1. α-(UO2)2(C2O4)(OH)2·2H2O: r2SCAN+rVV10 and r2SCAN frequency of the most intense IR-active phonon 3107 cm-1, infrared intensity IIR of the strongest IR-active phonon 5948 km/mol, total intensity of the IR-active modes 23932 km/mol, ωLO,max 3561 cm-1
2. Sr2PdF6 (Cmce): r²SCAN frequency of the most intense IR-active phonon 299 cm-1, infrared intensity IIR of the strongest IR-active phonon 375 km/mol, total intensity of the IR-active modes 1856 km/mol, ωLO,max 568 cm-1
3. B-type lutetia: r²SCAN frequency of the most intense IR-active phonon 294 cm-1, infrared intensity IIR of the strongest IR-active phonon 906 km/mol, total intensity of the IR-active modes 3795 km/mol, ωLO,max 643 cm-1
4. BaTi2O5 (Pnma): r²SCAN frequency of the most intense IR-active phonon 262 cm-1, infrared intensity IIR of the strongest IR-active phonon 2369 km/mol, total intensity of the IR-active modes 10134 km/mol, ωLO,max 912 cm-1
5. tetragonal RuLi2F6 (P42/mnm, No. 136): r2SCAN and HSE06 frequency of the most intense IR-active phonon 552 cm-1, infrared intensity IIR of the strongest IR-active phonon 865 km/mol, total intensity of the IR-active modes 3041 km/mol, ωLO,max 674 cm-1
6. trigonal SnLaSbO6 (P312, No. 149): r²SCAN frequency of the most intense IR-active phonon 489 cm-1, infrared intensity IIR of the strongest IR-active phonon 1607 km/mol, total intensity of the IR-active modes 6816 km/mol, ωLO,max 682 cm-1
7. monoclinic Nb2O2F3 (C2/c, No. 15): r2SCAN and HSE06 frequency of the most intense IR-active phonon 621 cm-1, infrared intensity IIR of the strongest IR-active phonon 2024 km/mol, total intensity of the IR-active modes 7341 km/mol, ωLO,max 788 cm-1
8. monoclinic C16H14K2N6O5 (C2, No. 5): r2SCAN+rVV10 and r2SCAN frequency of the most intense IR-active phonon 3444 cm-1, infrared intensity IIR of the strongest IR-active phonon 2344 km/mol, total intensity of the IR-active modes 9820 km/mol, ωLO,max 3459 cm-1
9. trigonal cobalt antimonate (CoSb2O6) (P-31m, No. 162): r2SCAN+U and HSE06 frequency of the most intense IR-active phonon 532 cm-1, infrared intensity IIR of the strongest IR-active phonon 2581 km/mol, total intensity of the IR-active modes 5700 km/mol, ωLO,max 714 cm-1
10. GaAlAsP (R3m): r²SCAN frequency of the most intense IR-active phonon 374 cm-1, infrared intensity IIR of the strongest IR-active phonon 589 km/mol, total intensity of the IR-active modes 1365 km/mol, ωLO,max 455 cm-1
11. Sr2Mn(BO3)2 (C2/m): r2SCAN+U and HSE06 frequency of the most intense IR-active phonon 1258 cm-1, infrared intensity IIR of the strongest IR-active phonon 2580 km/mol, total intensity of the IR-active modes 7904 km/mol, ωLO,max 1384 cm-1
12. BaYAgS3 (Cmcm): r²SCAN frequency of the most intense IR-active phonon 161 cm-1, infrared intensity IIR of the strongest IR-active phonon 763 km/mol, total intensity of the IR-active modes 2265 km/mol, ωLO,max 295 cm-1